First-principles data

[r²SCAN+rVV10+SOC] TlCuF3 (space group #140), (100) slab, slab thickness = 8.9 Å (remark: doubtful: it includes the strain energy of another functional's geometry): surface energy = 0.50 J/m^2
[LAK] BaSbAs2 (space group #12): density of states N(E) averaged over approximately E_F ± 0.4 eV = 0.058 states/eV per atom
[PBEsol+DMFT] CaRh3O4 (space group #223), Ca_Rh⁰, 32 atoms/cell: max. long-lived d moment (PM state) = 0.264 μB, largest instantaneous d-electron local moment = 1.241 μB
[PBEsol+D3(BJ)] UIrSi (space group Pnma), neutral He interstitial, 24-atom cell (remark: doubtful: the result may have an error that comes from the set-up or the analysis): maximum atom-resolved spin moment = 1.128 μB
[vdW-DF3-opt1] Pd2In3, slab cut parallel to the (100) plane, around 11 angstroms thick, outermost indium swapped out for thallium: density of states N(E) averaged over approximately E_F ± 0.2 eV = 0.372 states/eV per atom
[HSEsol+SOC] LaBrI2 (space group #11), (001) slab, slab thickness = 15.0 Å: theoretical direct gap E_g,dir = 3.392 eV
[PET-OMAD-S (machine-learned potential)] InGaS3 (space group #169), Si_Ga, on 1 of 6 sublattice sites: ΔE_sub = 0.40 eV
[DFT-PBEsol] CoPd2 (space group #71): total magnetic moment per atom = 0.88 μ_B/atom
[DFT-HSE06] Ag12Zn3Ga (space group #123), C_i⁰, 32-atom cell, chemical potentials of the pure elements (remark: doubtful: it includes the strain energy of another functional's geometry): ΔE_f = 3.59 eV
[v2-sregTM] RhPt2Al3 (space group P4/mmm): density of states N(E) averaged over approximately E_F ± 0.2 eV = 0.377 states/eV per atom
[DFT-r2SCAN] Sn5Ge7 (space group #115), In_Ge (site 4 of 4), on 1 of 14 sublattice sites: ΔE_sub = 0.27 eV
[r²SCAN+rVV10] cubic Hf3N4 (space group I-43d), Cr substituting for Hf, 1 in 12: M_tot per cell = 2 μB, maximum atom-resolved spin moment = 2.032 μB
[DFT-HSE06] TiVS3 (space group P21/m), Sb substituting for S (4-fold site), 1 in 18 (remark: doubtful: it includes the strain energy of another functional's geometry): ΔE_sub = 2.51 eV
[DFT-HSE06] Fe4ZnGa (space group #12), (010) slab, slab thickness = 8.1 Å: density of states N(E) averaged over approximately E_F ± 0.2 eV = 0.262 states/eV per atom, spin polarization near E_F = -4.99 %, maximum atom-resolved spin moment = 3.114 μB
[DFT-HSE06] IrRh2In3 (space group #65), (010) slab, slab thickness = 19.7 Å: density of states N(E) averaged over approximately E_F ± 0.2 eV = 0.329 states/eV per atom
[DFT-HSE06] Ca5Ir3O12 (space group #189), Co_Ir, on 1 of 6 sublattice sites: M_tot per cell = 0.000 μB, maximum atom-resolved spin moment = 3.010 μB
[r²SCAN+D4] ordered GaP0.25As0.25Sb0.5 (space group #38), Ga_i⁰, 32-atom cell, chemical potentials of the pure elements: ΔE_f = 2.28 eV
[DFT-r2SCAN] TaNbMo2 (space group P4/mmm), Zr substituting for Ta, 1 in 8: lattice parameter along the a axis = 3.223 Å, unit-cell parameter c = 6.448 Å, average distance from the dopant site to its 8 nearest neighbors = 2.824 Å, ΔV_atom/V_atom = 0.574 %
[DFT-PBEsol] CaLaPTe (space group #160), (11-20) slab, slab thickness = 19.5 Å: theoretical direct gap E_g,dir = 0.624 eV
[DFT (LDA)] GeI2 (germanium diiodide) (space group #166), nanosheet, 1L nanosheet: IP = 6.04 eV
[DFT-PBEsol] BaScAgS2Se (space group #63), (110) slab, slab thickness = 3.8 Å: electron affinity (EA) = 3.54 eV
[DFT-r2SCAN] RuAgF6 (space group #163), Ir_Ru, on 1 of 6 sublattice sites: M_tot per cell = 17 μB, maximum atom-resolved spin moment = 1.790 μB
[DFT-r2SCAN] CaIrSn (space group #157), V_Sn⁰, 27 atoms/cell: mean outward displacement of first-shell atoms from the defect site = -0.004 Å, maximum host-atom displacement Δr_max = 0.259 Å
[SCAN+rVV10] SnSiO3 (space group #148): theoretical maximum bandgap in the neighbourhood of the Fermi energy = 2.463 eV, theoretical highest occupied to lowest unoccupied eigenvalue gap = 2.463 eV
[DFT-PBEsol] SmMn6Ge6 (space group #191) (remark: doubtful): density of states N(E) averaged over approximately E_F ± 0.4 eV = 1.138 states/eV per atom, spin polarization near E_F = -32.00 %, maximum atom-resolved spin moment = 5.412 μB
[DFT-HSE06] NaMgSb (space group #129), Sc_Mg, on 1 of 8 sublattice sites (remark: doubtful: a hybrid seldom loses a moment, so this one has probably kept a false state from its start): theoretical maximum bandgap in the neighbourhood of the Fermi energy = 1.486 eV, theoretical highest occupied to lowest unoccupied eigenvalue gap = 0.000 eV, M_tot per cell = 0.003 μB, maximum atom-resolved spin moment = 0.001 μB
[DFT-HSE06] Fe2IrAl3 (space group #123), (110) slab, slab thickness = 6.2 Å: density of states N(E) averaged over approximately E_F ± 0.2 eV = 0.271 states/eV per atom, spin polarization near E_F = 16.04 %, maximum atom-resolved spin moment = 2.862 μB
[DFT-r2SCAN] CoCuAu2In2 (space group #12): density of states N(E) averaged over approximately E_F ± 0.4 eV = 0.405 states/eV per atom, alloy formation enthalpy from the Imma parent compounds CuAuIn and CoAuIn = 10.55 meV atom⁻¹
[sX-LDA] Ag3AsS4 (silver thioarsenate) (space group #31), Te_S (site 1 of 3), on 1 of 16 sublattice sites: theoretical maximum bandgap in the neighbourhood of the Fermi energy = 1.091 eV, theoretical highest occupied to lowest unoccupied eigenvalue gap = 1.091 eV
[DFT-HSE06] BaCaZn (space group #129), (110) slab, slab thickness = 8.1 Å: density of states N(E) averaged over approximately E_F ± 0.2 eV = 0.861 states/eV per atom
[AM05] cubic Laves phase NbCr2, Hf_Cr, 6.25% Hf substitution: density of states N(E) averaged over approximately E_F ± 0.4 eV = 1.010 states/eV per atom
[DFT-r2SCAN] Ga6P2AsSb3 (space group #156), Sb_P⁰ (site 1 of 2), 36 atoms/cell: mean outward displacement of first-shell atoms from the defect site = 0.199 Å, maximum host-atom displacement Δr_max = 0.205 Å